Computed values

When the etch step (*O)SiCl3 + HCl(g) → *OH + SiCl4(g) (HCl breaking the last Si-O back bond; once the site has reacted with 2 HCl) on chlorine-covered α-cristobalite SiO$_2$(101) at 4.9 Cl atoms/nm² (cell area 1.63 nm²) is calculated with r2SCAN+rVV10 (remark: not checked against measurements), the E$_{ads}$ = E(surface + reactant) − E(surface) − E(reactant) is -0.21 eV, the ΣE(isolated products) − ΣE(isolated reactants) is 0.47 eV, the net energy change from separated reactants to separated products at the best site located is 0.40 eV, the reaction energy ΔE$_r$ (free reactants to adsorbed products, desorption excluded) is 0.07 eV and the desorption energy of the gas-phase product is 0.40 eV.

We ran r2SCAN+rVV10 on the etch step (*Si)2(*SiH)SnH + HCl(g) → (*Si)(*SiH)SnHCl + *SiH (HCl breaking the Sn-Si back bond; Sn in place of the reacting Si atom) on Si(100)(2×1) with two H atoms per dimer (one on each Si) (cell area 1.18 nm²) (remark: not checked against measurements) and found that its E$_{ads}$ = E(surface + reactant) − E(surface) − E(reactant) is -0.18 eV and its reaction energy from separated reactants to product is -0.12 eV.

When the etch step (*Ge)GeH2(OH) + H(g) → *Ge• + GeH3(OH)(g) (H• breaking the last Ge-Ge back bond) on Ge(111) with one H bonded to every outermost Ge atom (1.25 nm² supercell) is calculated with HSE06-D3(BJ)//r2SCAN+rVV10 (remark: not checked against measurements), the E$_{ads}$ of the reactant prior to reaction (more negative = stronger binding) is -0.01 eV, the energy change of reaction, separated reactants to products after desorption is -0.77 eV, the energy of the adsorbed products relative to the separated reactants, before desorption is -1.13 eV and the E$_{des}$ of the gaseous product is 0.35 eV.